Computed values

triclinic C$_{16}$H$_{14}$FeN$_6$S$_4$(011) surface (P-1, No. 2), outermost layer S, subsurface C, H, HS, H, N, C, C$_2$H, H, N and C$_4$H, from the bulk band edges by HSE06 → CBM depth below vacuum 3.51 eV
monoclinic Ag1 Au1 P3(111) surface (C2/m, No. 12), outermost layer a half-occupied layer of Ag, subsurface P, from the bulk band edges by r2SCAN → CBM depth below vacuum 4.67 eV
monoclinic C$_{13}$H$_{14}$Cl$_2$N$_2$Zn(100) surface (P2$_1$/m, No. 11), outermost layer Cl (out of C$_2$Cl), subsurface Cl, ZnH$_2$, 2 H, C$_2$H$_2$, N$_2$H$_2$, 2 C (out of C$_2$Cl) and 2 H, from the bulk band edges by HSE06 → CBM depth below vacuum 3.64 eV
triclinic Gd3 La5 O12(010) surface (P1, No. 1), outermost layer Gd, subsurface 2 O, from the bulk band edges by HSE06 → CBM depth below vacuum 0.01 eV
hexagonal calcium chloride hydroxide (Ca(OH)Cl) (P6$_3$mc, No. 186), (10-10) facet, outermost layer a half-occupied layer of O$_2$H$_2$, subsurface CaCl, from the bulk band edges by r2SCAN → CBM depth below vacuum 1.61 eV
GdH3 (P-3c1), (10-11) surface, ending in 2 H over H and Gd, from the bulk band edges by r2SCAN → CBM depth below vacuum 3.96 eV
tetragonal Ag1 Cu1 Hg1 S4 Si1(112) surface (I-4, No. 82), outermost layer S, subsurface AgCuHgSi, from the bulk band edges by r2SCAN → CBM depth below vacuum 5.88 eV
rhombohedral Bi1 Ca1 O3(10-17) surface (R3, No. 146), outermost layer Bi, subsurface O, from the bulk band edges by HSE06 → CBM depth below vacuum 3.26 eV
orthorhombic Ca3 In2 P4(010) surface (Pnnm, No. 58), outermost layer Ca, subsurface P, from the bulk band edges by r2SCAN → CBM depth below vacuum 2.05 eV
monoclinic ordered AgAlSe$_{0.5}$S$_{1.5}$(110) surface (C2, No. 5), outermost layer Ag, subsurface S, from the bulk band edges by r2SCAN → CBM depth below vacuum 3.77 eV
orthorhombic B13 C2 Li1(110) surface (Imma, No. 74), outermost layer B, subsurface C, from the bulk band edges by HSE06 → CBM depth below vacuum 2.73 eV
CuSO4 (Pnma), (010) surface, ending in half a plane of Cu over O, from the bulk band edges by r2SCAN → CBM depth below vacuum 6.56 eV